Computed values

r²SCAN gives Co3Si2 [C2/m] a volume per atom of 11.3 Å³/atom.
GGA-PBEsol gives a Ge-for-Zn substitution (Ge$_\text{Zn}$) (site 1 of 2) in zinc tantalum oxide (Zn$_3$Ta$_2$O$_8$) [C2/c] (on 1 of 6 sublattice sites) a substitution energy E$_{sub}$ of 1.62 eV.
LDA gives scandium iron ruthenium silicide (Sc$_3$FeRu$_2$Si$_3$) [Amm2] a density of states N(E) averaged over approximately E$_F$ ± 0.4 eV of 0.415 states/eV per atom, a spin polarization P close to the Fermi level of -1.85 %, a largest atomic spin magnetic moment of 0.392 Bohr magnetons and an excess enthalpy over a mechanical mixture of P$\bar{6}$2m ScRuSi and P$\bar{6}$2m ScFeSi of 0.796 meV atom⁻¹.
PET-OMAD-S (machine-learned potential) gives the (100) surface plane of Au$_6$AgIn$_2$ intermetallic [P4$_2$/mnm] (film 17.8 angstroms in thickness) a surface energy σ of 1.02 J/m².
r²SCAN gives an Au-for-Ge substitution (Au$_\text{Ge}$) in argutite (GeO$_2$) (on 1 of 8 sublattice sites) (remark: doubtful) a total magnetization of the cell of 0.500 Bohr magnetons and a largest atomic spin magnetic moment of 0.219 Bohr magnetons.
GGA-PBEsol gives a Si-for-Zn substitution (Si$_\text{Zn}$) in monoclinic ZnWO$_4$ (on 1 of 4 sublattice sites) a total magnetization of the cell of 1.966 Bohr magnetons and a largest atomic spin magnetic moment of 0.313 Bohr magnetons.
HISS+SOC predicts that Ta$_2$Nb$_2$Se$_3$S$_3$ [Pm] has a density of states N(E) averaged over approximately E$_F$ ± 0.4 eV of 0.275 states/eV per atom and an excess enthalpy over a mechanical mixture of Pm Nb$_4$Se$_3$S$_3$ and Pm Ta$_4$Se$_3$S$_3$ of -6.473 meV atom⁻¹.
LDA predicts that the (11$\bar{2}$0) surface plane of Fe$_7$Co intermetallic [P$\bar{6}$m2] (film 3.6 angstroms in thickness) (remark: doubtful: the cells may differ in a second way, such as a distortion that only some of them made, so their differences needn't come from the stated change) has a density of states N(E) averaged over approximately E$_F$ ± 0.2 eV of 1.164 states/eV per atom, a spin polarization P close to the Fermi level of -55.17 % and a largest atomic spin magnetic moment of 2.789 Bohr magnetons.
PET-OMAD-S (machine-learned potential) gives In$_2$PSb [P2$_1$/m] a Hill-averaged shear modulus G$_H$ of 16.54 GPa, a modulus of elasticity (Hill average) of 44.85 GPa, a Poisson's ratio ν$_H$ in the Hill approximation of 0.356, a longitudinal sound speed in the polycrystalline material of 3.324 km s⁻¹, a transverse wave speed c$_T$ in a polycrystalline solid of 1.571 km s⁻¹ and a Debye temperature Θ$_D$ from the average sound velocity of 183.2 K.
GGA-PBEsol gives an Au-for-Hg substitution (Au$_\text{Hg}$) (site 2 of 2) in beryllium mercury telluride (BeHg$_3$Te$_4$) [I$\bar{4}$2m] (on 1 of 12 sublattice sites) a substitution energy E$_{sub}$ of 0.58 eV.
PET-OMAD-S (machine-learned potential) predicts that the (010) surface plane of indium gallium aluminum sulfide (In$_2$GaAlS$_6$) [C2/c] (film 7.8 angstroms in thickness) has a surface energy σ of 0.29 J/m².
GGA-PBEsol gives potassium lanthanum bismuth selenide (K$_2$LaBiSe$_4$) [P2/m] (remark: doubtful) a directional harmonic mean hole mass ⟨1/m$_h$*⟩⁻¹ of 0.853 m_0.
BEEF-vdW gives CoPdNi3 [R3m] (remark: doubtful: it includes the strain energy of another functional's geometry) an enthalpy of formation of 0.08 eV per atom.
HSE predicts that CsKMnCl$_4$Br$_2$ [I$\bar{4}$m2] has a theoretical energy gap of 1.39 eV.
MS-PBEl predicts that a neutral La vacancy (site 1 of 2) in CaLa4Te5 [I4/mmm] (50-atom cell) has a density of states N(E) averaged over approximately E$_F$ ± 0.4 eV of 0.507 states/eV per atom.
r²SCAN gives a neutral vacant Ag site (Va$_\text{Ag}$) (site 1 of 2) in Ag$_2$CuSiS$_4$ [I$\bar{4}$] (32-atom supercell) a mean radial shift ⟨Δr⟩ of the defect's first neighbours (negative if inward) of -0.125 Å and a maximum host-atom displacement Δr$_{max}$ of 0.131 Å.